First-principles data

Mg2Rh4GaGe [P4/mmm] | r2SCAN | field gradient Vzz (Rh) 1.11 ×10²¹ V/m² | field gradient's asymmetry (Rh) 0.97 | field gradient Vzz (Ga) -0.17 ×10²¹ V/m² | field gradient's asymmetry (Ga) 0.00 | quadrupole coupling size (Ga) 0.713 MHz | highest NQR line (Ga) 0.357 MHz
La2Pd6As [R-3m] | r2SCAN | field gradient Vzz (La) -1.25 ×10²¹ V/m² | field gradient's asymmetry (La) 0.00 | quadrupole coupling size (La) 6.25 MHz | highest NQR line (La) 1.34 MHz | field gradient Vzz (As) 1.60 ×10²¹ V/m² | field gradient's asymmetry (As) 0.00
C11H13Br2N3Ni [P-1] | r²SCAN+rVV10 | field gradient Vzz (Ni) -2.82 ×10²¹ V/m² | field gradient's asymmetry (Ni) 0.65 | quadrupole coupling size (Ni) 11.1 MHz | highest NQR line (Ni) 5.91 MHz
ordered Rb0.5K0.5Cl [R-3m] | r²SCAN+rVV10 | field gradient Vzz (Rb) -1.23 ×10²¹ V/m² | field gradient's asymmetry (Rb) 0.00 | quadrupole coupling size (Rb) 3.96 MHz | highest NQR line (Rb) 1.98 MHz | field gradient Vzz (K) 0.41 ×10²¹ V/m² | field gradient's asymmetry (K) 0.00
Cu2AgGa2 [Cmmm] | r2SCAN | field gradient Vzz (Ga) 9.85 ×10²¹ V/m² | field gradient's asymmetry (Ga) 0.65 | quadrupole coupling size (Ga) 40.7 MHz | highest NQR line (Ga) 21.8 MHz
Zr6MoZn [I4/mmm] | r2SCAN | field gradient Vzz (Mo) -4.14 ×10²¹ V/m² | field gradient's asymmetry (Mo) 0.00 | quadrupole coupling size (Mo) 2.20 MHz | highest NQR line (Mo) 0.661 MHz | field gradient Vzz (Zn) -0.02 ×10²¹ V/m²
Na3Tl2TaSe6 [C2/m] | r²SCAN+rVV10 | field gradient Vzz (Tl) 1.71 ×10²¹ V/m² | field gradient's asymmetry (Tl) 0.26 | field gradient Vzz (Ta) -4.01 ×10²¹ V/m² | field gradient's asymmetry (Ta) 0.21 | quadrupole coupling size (Ta) 308 MHz | highest NQR line (Ta) 65.6 MHz
Y2MgIr4Ga3 [P-4m2] | r2SCAN | field gradient Vzz (Y) 1.35 ×10²¹ V/m² | field gradient's asymmetry (Y) 0.43 | field gradient Vzz (Mg) 0.10 ×10²¹ V/m² | field gradient's asymmetry (Mg) 0.00 | quadrupole coupling size (Mg) 0.501 MHz | highest NQR line (Mg) 0.150 MHz
IrAg2Sn8 [P-1] | r2SCAN | field gradient Vzz (Ag) 3.80 ×10²¹ V/m² | field gradient's asymmetry (Ag) 0.34
Ti4CuZn3 [P4/mmm] | r2SCAN | field gradient Vzz (Ti) 1.96 ×10²¹ V/m² | field gradient's asymmetry (Ti) 0.30 | quadrupole coupling size (Ti) 11.7 MHz | highest NQR line (Ti) 2.49 MHz | field gradient Vzz (Cu) -3.39 ×10²¹ V/m² | field gradient's asymmetry (Cu) 0.00
Sr2Mg5Zn12 [R-3m] | r2SCAN | field gradient Vzz (Sr) -0.29 ×10²¹ V/m² | field gradient's asymmetry (Sr) 0.00 | quadrupole coupling size (Sr) 2.14 MHz | highest NQR line (Sr) 0.357 MHz
C14 Nb2Co3Si | r2SCAN | field gradient Vzz (Nb) 0.31 ×10²¹ V/m² | field gradient's asymmetry (Nb) 0.14 | quadrupole coupling size (Nb) 2.42 MHz | highest NQR line (Nb) 0.402 MHz | field gradient Vzz (Co) 1.57 ×10²¹ V/m² | field gradient's asymmetry (Co) 0.82